otherwise clean GaN(10-10) with one In atom in the nearest like top site that isn't bonded to the site, reaction NH3(g) + CH3* → NH2* + CH4(g) (exchange with a surface group; the molecule's H atom bonds to the surface group's C atom, and the rest of the molecule stays on the surface) at a surface Ga atom, adjacent N-H group, surface supercell of 1.32 nm² by transition-state theory on r2SCAN+rVV10 (remark: not checked against measurements; a higher saddle may lie on the way; the barrier may be largely the molecule's release from another site; the saddle may be that of another motion) -> decadic logarithm of the rate per available site in 1/s, from the gas phase over the barrier, at 1 Torr and 700 °C 3.1, decadic logarithm of the rate per available site in 1/s, from the gas phase over the barrier, at 1 Torr and 900 °C 3.2, decadic logarithm of the rate per available site in 1/s, from the gas phase over the barrier, at 1 Torr and 1100 °C 3.2, log10 of the rate constant in s⁻¹ from the adsorbed state at 700 °C 6.5, log10 of the rate constant in s⁻¹ from the adsorbed state at 900 °C 7.9, log10 of the rate constant in s⁻¹ from the adsorbed state at 1100 °C 8.9
hydroxylated α-cristobalite SiO2(101) (single silanols, 4.9 OH/nm²), reaction O-Zr(C5H5)(NMe2)2* + NH3 → O-Zr(NH2)(NMe2)2* + CpH (co-reactant's ligand exchange; following O-H* + ZrCp(NMe2)3 → O-Zr(C5H5)(NMe2)2* + HNMe2; the grafted Zr is bonded to one O of the surface), in-plane supercell area of 1.63 nm² by transition-state theory on HSE06-D3(BJ)//r2SCAN+rVV10 (remark: r2SCAN+rVV10 missed its lab check on barriers; a barrierless path may exist; a higher saddle may lie on the way; the products lie above the transition state) -> decadic logarithm of the rate of passage over the barrier (s⁻¹ per empty site) starting from gas at 1 Torr and 100 °C -9.2, decadic logarithm of the rate of passage over the barrier (s⁻¹ per empty site) starting from gas at 1 Torr and 200 °C -6.6, decadic logarithm of the rate of passage over the barrier (s⁻¹ per empty site) starting from gas at 1 Torr and 300 °C -4.9, decadic logarithm of the rate of passage over the barrier (s⁻¹ per empty site) starting from gas at 1 Torr and 400 °C -3.7, log10 of the rate constant (s⁻¹) for reaction from the adsorbed state at 100 °C -7.1, log10 of the rate constant (s⁻¹) for reaction from the adsorbed state at 200 °C -2.8
Si(110), with one H on each top Si atom, etch step (*Si)(*SiH)2SiBr + HBr(g) → (*SiH)2SiBr2 + *SiH (HBr breaking the Si-Si back bond), 1.25 nm² cell by transition-state theory on RPBE//r2SCAN+rVV10 (remark: r2SCAN+rVV10 missed its lab check on barriers) -> log base 10 of the number of barrier crossings per second per open site from the gas at 25 °C and 1 Torr -38.8, log base 10 of the number of barrier crossings per second per open site from the gas at 250 °C and 1 Torr -20.7, log base 10 of the number of barrier crossings per second per open site from the gas at 600 °C and 1 Torr -11.0
β-Si3N4(10-10) with 4.5 NH2 and 4.5 NH per nm², etch step (*N)Si(OH)3 + H2O(g) → *NH + Si(OH)4(g) (H2O breaking the last Si-N back bond; once the site has reacted with 2 H2O; the site also has a dative bond to *NH2), 1.32 nm² cell by transition-state theory on HSE06-D3(BJ)//r2SCAN+rVV10 with a CCSD(T) cluster correction (remark: r2SCAN+rVV10 missed its lab check on barriers; a barrierless path may exist; a higher saddle may lie on the way; a lower path may exist) -> log base 10 of the number of barrier crossings per second per open site from the gas at 25 °C and 1 Torr -8.6, log base 10 of the number of barrier crossings per second per open site from the gas at 250 °C and 1 Torr -4.0, log base 10 of the number of barrier crossings per second per open site from the gas at 600 °C and 1 Torr -1.5, log10 of the rate constant in s⁻¹ for reaction from the adsorbed state at 25 °C -8.6, log10 of the rate constant in s⁻¹ for reaction from the adsorbed state at 250 °C 0.4, log10 of the rate constant in s⁻¹ for reaction from the adsorbed state at 600 °C 5.1